gas-phase reaction SiMeCl3 → SiMeCl2 + Cl by ωB97M(2)//PBE0-D3(BJ) -> bond dissociation enthalpy (BDE) at 298 K 470.9 kJ/mol
normal near-interface C-C bond in model 4 of the polar-face SiO2/4H-SiC stack, 1.1 Å into the 4H-SiC from interface 1, the Si face, (0001), of 4H-SiC against SiO2, at a site bonded to 1 C + 3 Si by DFT-HSE06 (remark: one site in one model; one charge is only metastable; this method missed its lab check; includes rebonding) -> optical charge-transition level from charge -1 to 0, relative to the 4H-SiC VBM 2.37 eV, lattice relaxation energy following the vertical -1 → 0 transition 1.99 eV, configuration coordinate displacement ΔQ for the 0/-1 transition 3.3 amu^½ Å
pristine Cu(111), reaction RuCp2 → C10H9Ru* + H* (by C-H scission; RuCp2 = bis(cyclopentadienyl)ruthenium) at a full inhibitor layer of butylphosphonic acid (bound by BuPO3H2 → PC4H10O3* + ½ H2; 5.4 per nm²), less one molecule per cell,, slab cell with a surface area of 1.48 nm² by rev-vdW-DF2//r2SCAN+rVV10 (remark: not checked against measurements; the inhibitors move aside, over an unknown barrier; the reference layer relaxed to a lower form) -> reaction energy with the products still adsorbed, referenced to the separated reactants 3.10 eV
B3 AlAs, substitutional Sn impurity at the Al site, 1×10²⁰ cm⁻³ of defects in the +1 charge state, neglecting phonon-carrier scattering by PBEsol (partly with r2SCAN force constants) + T-matrix and Boltzmann transport (remark: the same calculation in r2SCAN missed its lab check on dopants that give free carriers; the defect's scattering is probably a little low) -> reduction in lattice thermal conductivity at 300 K 54 %, excess thermal resistivity at 300 K 16 m K/kW
1,2,4-triazole adsorbed on bare Mo(110), molecularly adsorbed at 0.89 per nm² by r2SCAN+rVV10 -> closest bonding distance of adsorbate C to surface Mo 2.42 angstrom, closest bonding distance of adsorbate N to surface Mo 2.12 angstrom, largest C-N bond length change, adsorbed minus free molecule 0.144 angstrom, largest N-N bond length change, adsorbed minus free molecule 0.107 angstrom, largest C-H bond length change, adsorbed minus free molecule 0.021 angstrom
GaN (P63mc), H interstitial at the (a+c)-type threading dislocation of mixed character, 1/3⟨11-23⟩(1-100) slip system, dislocation line along [0001], lowest-energy core configuration found, 1 defect per 10.4 Å of dislocation length by HSE06 on r2SCAN geometries (remark: the same calculation in r2SCAN missed its lab check in Si; may not be converged with the cell's size; the clean core glided as it trapped holes) -> dislocation binding energy for a Fermi level 1 eV above the valence band maximum, positive if attractive 2.39 eV, dislocation binding energy for a Fermi level 2.79 eV above the valence band maximum, positive if attractive 3.56 eV
OH-terminated amorphous Al2O3 (restructured, HCl uptake of 7.2 molecules nm⁻²), reaction HCl(g) → HCl(surface, split or whole), A = 1.11 nm² per surface cell by rev-vdW-DF2//r2SCAN+rVV10 (remark: not checked against measurements; a rebuilt layer, which a real surface needn't reach; one patch of a glass that a learned potential made) -> coverage-averaged reaction energy, 0 → this coverage -0.78 eV, mean ΔE_rxn from 5.4 nm⁻² up to this coverage -0.33 eV
gas-phase reaction Be(OiPr)2 → Be(OH)(OiPr) + propene by PBE0-D3(BJ) (remark: not checked against measurements) -> enthalpy change of the reaction at 298 K 65.8 kJ/mol, reaction entropy at a temperature of 298 K and a pressure of 1 bar 180 J/(mol K)
amorphous indium gallium zinc oxide with an atomic ratio of In:Ga:Zn = 2:2:1, nearest metal to an H on metal at interstitial H (charge -1) by HSE06 on r2SCAN geometries (remark: such values missed their lab check, which had only other elements; a learned potential made the glass; some sites aren't minima in HSE06; some sites include a lasting rearrangement of the glass; most sites probably have a lower form) -> mean abs(C_Q) of ¹¹⁵In over 15 sites where the atom is In 243 MHz, unsigned quadrupolar coupling C_Q of the ¹¹⁵In nucleus, lowest value among 15 sites where the species is In 70 MHz, largest ¹¹⁵In NMR quadrupolar coupling magnitude C_Q among 15 sites where the atom in question is indium 571 MHz, ¹¹⁵In C_Q magnitude std. dev. (1σ, 15 In sites) 139 MHz, size of the quadrupole coupling C_Q of ¹¹⁵In (mean over the 5 sites where it's bonded to 4 O and 1 H) 267 MHz, size of the quadrupole coupling C_Q of ¹¹⁵In (mean over the 8 sites where it's bonded to 5 O and 1 H) 205 MHz
bare Ru(0001), one impact of a neutral 25 eV Ar atom, incident along the normal, aimed at a point 0.1 Å from the highest Ru atom, on a line that passes 0.10 Å from Ru at the top and 1.48 Å from Ru 2.0 Å below the top, slab at 0 K by r2SCAN molecular dynamics (remark: one trajectory, not a mean) -> kinetic energy of the retained atoms at the end of the 145 fs run 4.90 eV, final ΔE_pot (t = 145 fs) 12.42 eV, energy lost to the surrounding solid (modeled as damping) by the end of the simulation at 145 fs 0.82 eV
the first intermediate in the aqueous cleavage of the Si-N bond of SiH(NH2)2-NHSiH3 (a cluster model of hydrogen-rich nitride or polysilazane) by water (helped by H3PO4), 3 further explicit waters, etchant at 1 mol/L, associative path; at this point: adduct by ωB97M-V/SMD//B3LYP-D4 -> Wiberg bond index of the Si–N bond to the leaving group 0.78, q_IAO(central Si) 1.50 e, leaving-nitrogen IAO charge -1.18 e, new-bond Si–O Wiberg index 0.47
LiTaO3 (R3c), LiNbO3-type structure, in tension along [10-1-1], other stresses relaxed by DFT-PBEsol -> true stress at 10% elongation 9.97 GPa, true stress at 12.5% elongation 8.81 GPa
an isolated pair of neutral Be and Te atoms, lowest electronic state found, classical scattering by the repulsive part of the potential, by centre-of-mass energy by scalar-relativistic MP2 (remark: not checked against measurements) -> momentum-transfer cross section at 100 eV 2.55 Å², momentum-transfer cross section at 300 eV 1.38 Å², momentum-transfer cross section at 1000 eV 0.613 Å², momentum-transfer cross section at 3000 eV 0.252 Å²
amorphous In-Ga mixed oxide with a molar In-to-Ga ratio of 3:1, O atom (bonded to 2 In and 1 Ga at 1.83 to 2.09 Å), defect-free quenched configuration #1 by r2SCAN with semicore states (remark: such values missed their lab check; a learned potential made the glass) -> nuclear quadrupole coupling constant C_Q of ¹⁷O 5.36 MHz
an extra Al atom in porous organosilicate glass (SiCOH) with two methyl groups to three Si, charge +1, mean over cells' lowest sites by DFT-r2SCAN (remark: this method missed its lab check; the glass is a bond-switching model) -> NN distance around Al 1.57 angstrom
As in place of one Si atom 0.6 Å below the Si-terminated hexagonal MoSi2(10-11) surface by RPBE on rescaled rev-vdW-DF2 geometries (remark: the same calculation in rev-vdW-DF2 missed its lab check on pure metals) -> As-on-Si defect formation energy E_f (chemical potentials: gas-phase AsH3 − 3/2 H2 for As, elemental solid for Si) -0.74 eV, energy of the impurity at this site relative to the same kind of site 4.5 Å deep (negative means more stable here) -1.34 eV
LiTi3S6 (P-3m1), r2SCAN structure by LAK (remark: without dispersion, so weakly bound layers or chains may lie too far apart) -> Fermi velocity averaged over the Fermi surface 3.21 ×10⁵ m/s
the gas-phase reaction SnMe3(CH2Ph) → SnMe3 + CH2Ph by a collision-limit estimate on ωB97M(2)//PBE0-D3(BJ) (remark: not checked against measurements) -> log10(k∞,max/s⁻¹) at 200 °C -8.7, log10(k∞,max/s⁻¹) at 300 °C -3.8, log10(k∞,max/s⁻¹) at 400 °C -0.3
baddeleyite (ZrO2), substitutional Rh impurity at the Zr site, most stable geometry for each charge state by DFT-HSE06 (remark: the supercell may bias an open shell's anisotropy; not checked against measurements) -> minimum principal component of the elastic dipole tensor for q = 0 (positive = expansive) -11.9 eV, middle principal value of the elastic dipole tensor P_ij at q = 0 (positive = expands the crystal) -2.5 eV, maximum eigenvalue of the elastic dipole tensor P_ij for q = 0 (positive = expansive) 2.6 eV
amorphous InGaZnO4 of low density (5.53 g/cm³), O atom (bonded to 3 In at 2.06 to 2.10 Å), defect-free, quenched sample 4 by LAK on r2SCAN geometries (remark: such values missed their lab check; a learned potential made the glass) -> nuclear quadrupole coupling constant C_Q of ¹⁷O 3.49 MHz
SnSc3B (Pm-3m), r2SCAN-optimized geometry by LAK -> product of bulk resistivity and electron mean free path, ρ₀λ, for constant mean free path 59.1 ×10⁻¹⁶ Ω m²
free pair of neutral carbon and iron atoms, CM-frame energies, classical scattering off the repulsive wall of the lowest electronic state found by scalar-relativistic r2SCAN (remark: not checked against measurements) -> momentum-transfer cross section at 100 eV 1.77 Å², momentum-transfer cross section at 300 eV 1.05 Å², momentum-transfer cross section at 1000 eV 0.490 Å², momentum-transfer cross section at 3000 eV 0.201 Å²
Zr2Au2In (P4/mbm), r2SCAN structure by r2SCAN+SOC -> ρ₀λ product along a (constant mean free path approximation) 32.1 ×10⁻¹⁶ Ω m², ρλ along the c axis at constant λ 11.9 ×10⁻¹⁶ Ω m², ρλ product (constant mean free path, from the direction-averaged conductivity) 20.5 ×10⁻¹⁶ Ω m²
NbN (P-6m2), Si diffusion by exchange with a vacancy, on the Nb sublattice, in a pair with one Nb vacancy by DFT-r2SCAN (remark: not checked against measurements) -> impurity–vacancy binding energy (positive if attractive) 1.49 eV